Computed values

Zn3BeTe4 (P-4m2), -1.2% biaxial strain in the (100) plane by LDA → volume 25.3 Å³/atom
Sc3GeTe2 (Immm) by PET-OMAD-S (machine-learned potential) → lowest optical phonon at the zone centre (negative if imaginary) 68.52 cm⁻¹